DFT results

Within RPBE + transition-state theory with r2SCAN vibrations, orthorhombic ReAl$_{6}$ (Cmcm) (stoichiometric crystal) (remark: the same calculation in r2SCAN missed its lab check on diffusion in compounds; a lower path may exist) is found to have an activation energy for net-transport (non-tracer) diffusion of whole formula units along the c axis at 300 °C of 4.33 eV, a base-10 logarithm of the formula-unit diffusion coefficient for net, non-tracer transport parallel to c, in cm²/s, at 100 °C of -55.6, a base-10 logarithm of the formula-unit diffusion coefficient for net, non-tracer transport parallel to c, in cm²/s, at 300 °C of -35.2 and a base-10 logarithm of the formula-unit diffusion coefficient for net, non-tracer transport parallel to c, in cm²/s, at 400 °C of -29.5.
Within r2SCAN + transition-state theory with r2SCAN vibrations, tetragonal molybdenum disilicide (MoSi$_{2}$) (I4/mmm) (0.2 at.% excess Si) (remark: this method missed its lab check on diffusion in compounds; a lower path may exist; may not be converged with the cell's size) is found to have an activation energy for net-transport (non-tracer) diffusion of whole formula units along the c axis at 300 °C of 6.61 eV, a base-10 logarithm of the formula-unit diffusion coefficient for net, non-tracer transport parallel to c, in cm²/s, at 100 °C of -91.0, a base-10 logarithm of the formula-unit diffusion coefficient for net, non-tracer transport parallel to c, in cm²/s, at 300 °C of -59.8, a base-10 logarithm of the formula-unit diffusion coefficient for net, non-tracer transport parallel to c, in cm²/s, at 400 °C of -51.2, a c-axis Arrhenius prefactor of the net-transport diffusivity of formula units, non-tracer of 0.02 cm²/s and a c-axis activation volume for net diffusive transport of whole formula units (not tracer diffusion) of 0.10 atomic volumes.